Computed values

| Crystal | Symmetry | System | Method | Remark | Calculated electronic band gap [eV] | measured |
|---|---|---|---|---|---|---|
| Ag6 Cs1 Rb1 Te4 | C2/m, no. 12 | under uniaxial strain of -1.6% in the [001] direction | mBEEF | - | 2.34 | - |
| Au2 Co1 In1 Pd1 | P3m1, no. 156 | under uniaxial strain of +2% in the [0001] direction | r2SCAN | - | 0.00 | - |
| F6 Ga1 H6 In1 N2 | Cm, no. 8 | - | HSE06@PBE | - | 6.78 | - |
| rock-salt TlCl | Fm-3m | +1% biaxial strain in the (110) plane | DD-r2SCANH | - | 3.64 | unstrained TlCl (CsCl structure, Pm-3m): band gap = 3.25 eV (4.2 K, indirect, X6+ to R6-) |
| K3Ag3As2 | R-3m | - | SCAN | - | 1.35 | - |
| Ba2SrPbTe4 | P2/m | on the lattice of Ba2SrCaTe4 | WC | - | 1.82 | - |
| As3 Hf1 Ni4 P1 Ti1 Zr1 | Pm, no. 6 | - | HSE06 | - | 0.00 | - |
| C5 Hf1 Nb2 Si2 | P3m1, no. 156 | - | r2SCAN | - | 0.00 | - |
| In2 Pb2 Po2 S3 | P-3m1, no. 164 | ε_biax = +2.4% in the (0001) plane | HSE06 | - | 0.42 | - |
| As1 B2 P1 | P3m1, no. 156 | biaxially strained by +2.4% in the (0001) plane, cell otherwise fixed | GW (G0W0@PBE) | - | 1.59 | - |
| As1 Hg2 Sb3 Sn2 | Amm2, no. 38 | - | PBEsol+D3(BJ) | - | 0.00 | - |
| S2 Si1 | Fd-3m, no. 227 | - | HSE06 | - | 0.00 | - |
| Br2 Cr1 F1 | Immm, no. 71 | - | LDA | - | 0.32 | - |
| 6R-TaSe2 | R3m, no. 160 | under an applied pressure of 3 GPa | optB88-vdW | - | 0.00 | TaSe2 (2H, P63/mmc) at ambient pressure: band gap = 0 eV (a metal, no gap) |
| Au2 Bi2 O4 Se2 Zr1 | I4/mmm, no. 139 | - | HSE06+D3(BJ) | - | 1.02 | - |
| In1 Rh2 V2 | I4/mmm, no. 139 | - | HSE06 | - | 0.00 | - |
| F2 I4 Pb1 Tl2 | I4/mmm, no. 139 | - | PBEsol | doubtful: two programs disagree under PBEsol | 0.00 | - |
| I4 K1 La1 | P4/mmm, no. 123 | - | PBEsol | doubtful: two programs disagree under PBEsol | 1.80 | - |
| triclinic Mg2V2O7 | - | ε_biax = -3% in the (001) plane | HSE06 | - | 4.77 | - |
| Au1 Bi1 Cs2 | Cmcm, no. 63 | ε_biax = +1.5% in the (100) plane | LDA | - | 0.49 | - |
| Pd5Cu | Cmmm | +0.75% biaxial strain in the (001) plane | LDA | - | 0.00 | - |
| InH3 | R-3c | at 10 GPa | LDA | - | 0.00 | - |
| Cr5 Sn1 | Cmmm, no. 65 | - | r2SCAN | - | 0.00 | - |
| corundum-type In2O3 | R-3c | +0.75% shear strain between [0001] and [1-100] | HSE06 | - | 2.75 | unstrained In2O3 (corundum (α), R-3c): optical gap = 3.7 eV |
| C8 Mo1 Si4 Ti3 | R3m, no. 160 | under an applied pressure of 1.5 GPa | PBEsol | - | 0.00 | - |
| Ag2 As2 Ba1 Ca1 | P-3m1, no. 164 | - | HLE17 | - | 0.32 | - |
| Al1 Ba1 Ge1 H1 | P3m1, no. 156 | under uniaxial strain of +1.5% in the [0001] direction | HSE06@PBE | - | 1.18 | - |
| Hg3 Se2 Te1 | Cmc21, no. 36 | - | GAM | - | 0.00 | - |
| Al3PAs2 | I-4m2 | - | GW (G0W0@r2SCAN) | - | 2.28 | - |
| Ti5Fe4Rh | P4/mmm | - | LDA+SOC | - | 0.00 | - |
| NbV7B8 | C2 | +3% biaxial strain in the (001) plane, other dimensions held | HSE06 | - | 0.00 | - |
| HfRu2Cu | P4/mmm | at 8 GPa | HSE06 | - | 0.00 | - |